Computed values

| compound | symmetry | case | theory | remark | result |
|---|---|---|---|---|---|
| Co8GeSi3 | Pm | - | PW91 | - | DOS within ~0.4 eV of EF 0.974 states/eV per atom; spin polarisation near the Fermi level -8.81 %; maximum site-projected spin moment 0.404 μ_B |
| NbRuN2 | P-6 | - | PBEsol | - | DOS within ~0.4 eV of EF 0.632 states/eV per atom |
| SnZnTe₂ | I4/mcm | - | PBEsol | - | DOS within ~0.4 eV of EF 0.516 states/eV per atom |
| TiRuO₄ | P2₁/c | - | BLYP | - | DOS within ~0.4 eV of EF 0.651 states/eV per atom; spin polarisation near the Fermi level -8.61 %; maximum site-projected spin moment 0.200 μ_B |
| HfTiSi₃Ge | Cm | - | optB88-vdW | - | DOS within ~0.4 eV of EF 0.305 states/eV per atom |
| Hf2TiNbO8 | Cm | - | PBEsol | doubtful | DOS within ~0.4 eV of EF 0.311 states/eV per atom; spin polarisation near the Fermi level 30.02 % |
| TiCoNi₂Si₈ | Cmmm | - | PBE | - | DOS within ~0.4 eV of EF 0.373 states/eV per atom |
| WTiMo₂S₈ | Pmm2 | - | r²SCAN+rVV10 | - | DOS within ~0.4 eV of EF 0.268 states/eV per atom |
| AuCuSn2 | P3m1 | +2% uniaxial strain along [0001], other dimensions held | r²SCAN+D3(BJ) | - | DOS within ~0.4 eV of EF 0.324 states/eV per atom |
| SnGeSi4 | Cm | +2.4% uniaxial strain along [100], other dimensions held | PBE | - | DOS within ~0.4 eV of EF 0.046 states/eV per atom |
| RuIr₂NbO₈ | Imm2 | +3% shear strain between [100] and [010] | PBEsol | - | DOS within ~0.4 eV of EF 0.417 states/eV per atom; strain energy per atom 0.785 meV atom⁻¹; stress in shear 0.768 GPa |
| Ta₂NbMoCo₈ | P3m1 | +1.6% uniaxial strain along [0001], other dimensions held | PBE | - | DOS within ~0.4 eV of EF 1.509 states/eV per atom; spin polarisation near the Fermi level -13.04 %; maximum site-projected spin moment 1.166 μ_B; strain energy per atom 3.500 meV atom⁻¹; uniaxial tensile stress (negative in compression) 5.786 GPa |
| Ga₂B₄N₃P₃ | P3m1 | - | r²SCAN+rVV10 | - | DOS within ~0.4 eV of EF 0.163 states/eV per atom |
| MoGeSi | P2₁/m | +3% uniaxial strain along [100] | PW91 | - | DOS within ~0.4 eV of EF 0.154 states/eV per atom |
| HfZrRuN3 | P21/m | on the lattice of HfZrNbN3 | PBEsol | doubtful | DOS within ~0.4 eV of EF 0.372 states/eV per atom |
| W3MoSi8 | C2/m | +1.5% uniaxial strain along [010] | PBEsol | - | DOS within ~0.4 eV of EF 0.126 states/eV per atom; strain energy per atom 3.585 meV atom⁻¹; uniaxial tensile stress (negative in compression) 5.752 GPa |
| Nb3S4 | P63/m | - | WC | - | DOS within ~0.4 eV of EF 0.462 states/eV per atom |
| HfTaAlC | P-3m1 | P-3m1 order with 17% unlike pairs | PBEsol | - | DOS within ~0.4 eV of EF 0.303 states/eV per atom |
| MnRhSb₆ | C2/m | - | LDA | - | DOS within ~0.4 eV of EF 0.476 states/eV per atom; spin polarisation near the Fermi level -73.43 %; maximum site-projected spin moment 2.001 μ_B |
| TiNbN₂ | P4/mmm | - | r2SCAN | - | DOS within ~0.4 eV of EF 0.443 states/eV per atom |
| Sn4GeSi7 | Cm | +2% uniaxial strain along [010] | r2SCAN | - | DOS within ~0.4 eV of EF 0.084 states/eV per atom; strain energy per atom 3.030 meV atom⁻¹; uniaxial tensile stress (negative in compression) 2.057 GPa |
| copper thiochromite | Fd-3m | at 1.5 GPa | PBEsol | - | DOS within ~0.4 eV of EF 0.430 states/eV per atom; spin polarisation near the Fermi level 79.77 %; maximum site-projected spin moment 2.468 μ_B |
| MnPt₂Ni₉ | P-3m1 | - | PBE | - | DOS within ~0.4 eV of EF 1.312 states/eV per atom; spin polarisation near the Fermi level -34.49 %; maximum site-projected spin moment 3.254 μ_B |
| PtNi₇Si₈ | Cm | at 7.5 GPa | PBE | - | DOS within ~0.4 eV of EF 0.282 states/eV per atom |